Computed values

At the DFT-PBEsol level, LaHfP2 (R-3m) shows a volume of 21.3 Å³ per atom.